Computed values

ClF3 adsorbed on hydroxylated wurtzite ZnO(10-10), with 3.0 terminal OH, 3.0 bridging OH and 3.0 H2O per nm² (associative (non-dissociative) adsorption at 0.75 nm⁻²) was studied in RPBE-D3//r2SCAN+rVV10 (remark: not checked against measurements; partly dissociated, with a bond stretched by over 18%; at best metastable, as a reacted form is lower in r2SCAN+rVV10; a bond of the surface opens), where its adsorption energy (negative if bound) equals -0.92 eV. a shorted metal-ferroelectric-metal structure of Pca2_1 Hf0.5Zr0.5O2(001) with Ta-terminated TaN(111) as top and bottom electrodes (8 cation planes thick, ordered alloy, rock-salt TaN strained to fit the film, abrupt single-domain model, polarization counted from cubic fluorite, polarized from bottom to top, with one O moved from the film's outermost layer into the electrode at the bottom interface, one per 79 Å², neutral cell, planes counted from the interface that the polarization points away from) was studied in r2SCAN+rVV10 (remark: not checked against measurements; an electrode reconstructed; the defect is spread over several sites), where its out-of-plane polar shift between the cation and anion sublattices at cation layer 2 equals 0.31 Å, its out-of-plane polar shift between the cation and anion sublattices at cation layer 3 equals 0.32 Å, its out-of-plane polar shift between the cation and anion sublattices at cation layer 4 equals 0.32 Å, its out-of-plane polar shift between the cation and anion sublattices at cation layer 5 equals 0.33 Å, its out-of-plane polar shift between the cation and anion sublattices at cation layer 6 equals 0.33 Å and its out-of-plane polar shift between the cation and anion sublattices at cation layer 7 equals 0.32 Å. Within DD-PBE0 + transition-state theory with r2SCAN prefactors, an O vacancy that has trapped two H in amorphous In–Ga–Zn oxide of composition In:Ga:Zn = 2:3:1 (site-averaged value) (remark: a learned potential made the glass; not checked against measurements; in r2SCAN it would probably ionise first at some sites) is found to have a log10 of the hop rate (s⁻¹) for the lowest-barrier H jump between metal atoms, charge state 0, 100 °C of -2.8, a log10 of the hop rate (s⁻¹) for the lowest-barrier H jump between metal atoms, charge state 0, 250 °C of 1.7 and a log10 of the hop rate (s⁻¹) for the lowest-barrier H jump between metal atoms, charge state 0, 400 °C of 4.2. Within DFT-LDA, wurtzite Al0.75Sc0.25N with Zn on 2.08% of the cation sites and O on 2.08% of the anion sites (stress-free, one quasi-random Al35Sc12ZnN47O cell) (remark: the same calculation in r2SCAN+rVV10 missed its lab check) is found to have an electromechanical coupling factor kt² of 19.3 %. Within PBE0-D3(BJ)//ωB97X-D3(BJ), the gas-phase dissociation ZnH(OH) → Zn(OH) + H (remark: not checked against measurements) is found to have a bond dissociation energy at 0 K of 3.32 eV. Within B3LYP-D4/C-PCM, the first transition state in the aqueous cleavage of the Si-N bond of Si(OH)2-NH in the ring Si(OH)2NH(SiH2NH)3 (a cluster model of silicon nitride) by OH⁻ (3 further explicit waters, etchant at 1 mol/L, associative path; at this point: Si-O forms and H transfer) is found to have a Si–N distance to the leaving group of 1.725 Å, a magnitude of the imaginary wavenumber of 156 1/cm, a forming Si–O bond distance of 2.474 Å and an angle between the forming bond and the leaving-group bond of 79 deg. The etch step (*O)3SiCl + HF(g) + NH3(g) → (*O)3SiF + HCl(g) + NH3(g) (HF replacing Cl, with NH3 as the proton's relay) on (101) surface of α-cristobalite SiO2 with 4.9 chlorine atoms per square nanometer (simulation cell of 1.63 nm²) was studied in HSE06-D3(BJ)//r2SCAN+rVV10 with a ωB97M-V cluster correction (remark: r2SCAN+rVV10 missed its lab check on barriers), where its ΔE‡ relative to the adsorbed reactants equals 0.25 eV, its saddle-point energy relative to the separated-reactant asymptote equals -0.63 eV and its overall activation barrier including desorption (largest uphill energy difference from any state to a later one) equals 0.64 eV. Within r²SCAN, SiGe (space group F-43m) doped with 7.3×10²⁰ cm⁻³ N occupying 3.12% of the Ge sublattice (neutral dopants periodically arranged in the ordered alloy, cell fixed to the undoped r2SCAN one, site point group 3m, spin-orbit interaction omitted) (remark: not checked against measurements) is found to have a calculated minority-spin in-gap impurity band centroid above the valence band edge of 0.73 eV, a calculated lower edge of the minority-spin impurity band in the gap relative to the VBM of 0.29 eV, a calculated top of the spin-down (minority) in-gap impurity band, referenced to the valence band top of 0.91 eV, a minority-spin (↓) in-gap IB filling of 0.0 %, a N character of the minority-spin in-gap impurity band of 10 % and a percentage of the dopant-induced minority-spin band in the gap residing on the atoms next to nitrogen of 30 %. An O atom (bonded to 3 Ge of the surface) of reacted O2 (split into 2 × O (on Ge)) on bare Ge(100) p(2×2) surface with tilted dimers (adsorbate coverage of 0.78 per nm²) was studied in r2SCAN ΔSCF on r2SCAN+rVV10 geometries (remark: not checked against measurements; other products may be lower), where its XPS chemical shift of O 1s vs. O bonded to 2 H in H2O(g) equals -4.39 eV, its initial-state contribution to the O 1s core-level shift relative to O bonded to 2 H in gas-phase H2O equals 0.84 eV and its O 1s final-state shift (screening part only) vs. O bonded to 2 H in H2O(g) equals -5.23 eV. Within r2SCAN+rVV10, the reaction Si-O + H2O → Si-OH + H-O of one molecule with one Si-O bond in amorphous phase of La2Si2O7 (at one 1.6 Å bond picked as typical, with the attacked Si bonded to 4 O, and the leaving O to 1 Si and 2 La at angles of 124° and 134° to the bond, in the product) (remark: a learned potential made the glass; other bonds change too) is found to have a distance of the departing oxygen atom from the attacked silicon atom of 3.36 Å, a d(Si–O) between the attacked atom and the O from the molecule of 1.63 Å, an O(molecule)–H(transferred) distance of 2.69 Å and a distance between the leaving-group oxygen and the transferring hydrogen of 0.99 Å. A Ti vacancy defect in tetragonal SrTiO3 (#140) (charge -3, spin 1/2, about C1 symmetry, nucleus: Sr with 12 O at 2.44 to 2.97 Å, 2.44 Å from the atom with the most spin, mean of 2 alike) was studied in PBEsol on HSE06 geometries (remark: this charge is never the stable one; some of the distortion may be the host's own), where its ⁸⁷Sr quadrupole coupling e²Qq/h equals -32.9 MHz and its atomic spin population (Voronoi partitioning) equals -0.003 electrons. Within r2SCAN+rVV10, one H2 molecule in amorphous InGaZnO4 (at one cell's bottleneck, in a ring of 2 Ga, 1 In, 1 Zn and 4 O atoms, centred 1.75 Å from the nearest atom of the undisturbed glass, closest contact H to O 1.88 Å) (remark: not checked against measurements; a learned potential made the glass; for the intact gas, which may also react with the glass; a lower path may be missing) is found to have a percolation barrier for permeation through the glass, measured from the free gas of 1.76 eV, a diffusion activation energy ED (maximum along the most favourable pathway through the glass, measured from the most stable site) of 1.58 eV and a zero-point contribution to the permeation barrier of 0.19 eV. gaseous CrO2 (name: chromium dioxide) was studied in B2GP-PLYP-D3(BJ)//ωB97X-D3(BJ) (remark: not checked against measurements; spin-contaminated), where its vertical electron affinity equals 2.05 eV, its EA_adiab equals 2.19 eV and its VDE (anion) equals 2.44 eV. Within HSE, Mo_Si in free-standing monolayer MoSi2N4 (remark: such values missed their lab check) is found to have a donor level (0/+) above Ev of 0.15 eV, a donor level (0/+) below Ec of 2.13 eV and a vacuum-aligned ε(+1/0) of -5.64 eV. Substitutional Mn on the In site in bixbyite In2O3 (charge +1, spin 3/2, on the In site with 6 O at a mean 2.18 Å, about S6 symmetry, nucleus: In with 6 O at 2.12 to 2.28 Å, 3.31 Å from the atom with the most spin, mean of 6 alike) was studied in HSE (remark: the isotropic part lacks core polarization), where its principal ¹¹⁵In hyperfine coupling constant of smallest magnitude equals 30.3 MHz, its intermediate-magnitude principal value of the ¹¹⁵In hyperfine tensor equals 30.4 MHz and its ¹¹⁵In HFC tensor principal value of greatest magnitude equals 34.9 MHz. an adlayer of atomic Si on Si-terminated tetragonal WSi2(112) (in-plane cell area 1.24 nm²) was studied in RPBE//rev-vdW-DF2 (remark: not checked against measurements; the surface itself rearranges; lies above a mixture of thinner and denser layers in rev-vdW-DF2), where its average formation energy per adsorbed species at 9.6 per square nanometre, relative to SiH4 and H2 in the gas phase equals 0.20 eV.